| Compound | Symmetry | System | Method | Remark | Result |
|---|---|---|---|---|---|
| non-crystalline In–Ga–Zn oxide with [In]:[Ga]:[Zn] = 2:3:1 | - | O atom (bonded to 1 In, 2 Ga and 1 Zn; 2.61 Å from the defect) at an O vacancy holding one H (charge +1; as H on metal; the missing O was bonded to 2 In, 1 Ga and 1 Zn; nearest metals Ga at 2.1 Å, In at 2.2 Å, Zn at 2.3 Å, In at 2.9 Å and Ga at 3.5 Å) | LAK on r2SCAN geometries | such values missed their lab check; a learned potential made the glass | quadrupole coupling C_Q of ¹⁷O -2.55 MHz |
| molybdenum monocarbide(10-10) surface | P-6m2 | WC-type structure, 17.7 Å slab, relaxed in the 1×1 cell, cut between atomic planes 1.68 Å apart, with C outermost on one side and Mo on the other, on the side cut with C outermost, for the C atom 2.30 Å below the outermost atom | r²SCAN | - | outward displacement from the bulk site -0.02 Å; lateral displacement from the bulk site 0.00 Å; Bader charge -1.28 e; shortest C-Mo distance 2.186 Å |
| amorphous HfAl2O5 | - | reaction Hf-O + NH3 → Hf-NH2 + H-O of one molecule with one Hf-O bond, at one 2 Å bond picked as typical, with the attacked Hf bonded to 7 O, and the leaving O to 1 Al and 2 Hf at angles of 103° and 121° to the bond | transition-state theory on r2SCAN+rVV10 | not checked against measurements; a learned potential made the glass; other bonds change too; the attacked bond doesn't fully break; no tunnelling or back reaction | log10 of the prefactor in s⁻¹ (including the zero-point term, 25 °C) 15.2; log10 of the prefactor in s⁻¹ (including the zero-point term, 400 °C) 13.9; log10 of the prefactor in s⁻¹ (including the zero-point term, 900 °C) 13.5 |
| α-alumina | R-3c | Rh substituting for Al, charge +1, spin 1/2, about C1 symmetry, nucleus: Al with 6 O at 1.83 to 2.01 Å, 2.84 Å from the atom with the most spin | PBEsol on HSE06 geometries | - | quadrupole coupling eQVzz/h of ²⁷Al -2.41 MHz; net spin on the atom (in its Voronoi cell) 0.002 electrons |